DFT results

1. CCCCC on Ru(0001): rev-vdW-DF2 shortest C–Ru bond length between adsorbate and surface 2.07 Å, d_C–C of the adsorbed species 1.37 Å